DFT results

According to r²SCAN, MnCuAlSn (P4mm) has a density of states within about 0.4 eV of the Fermi level of 0.339 states/eV per atom and a largest spin moment on one atom of 3.146 μB.